Calculated properties

When K3NbO2S2 in Fmm2 is calculated with HSE06, the calculated direct band gap is 4.22 eV and the calculated band-gap energy (incl. SOC) is 4.06 eV.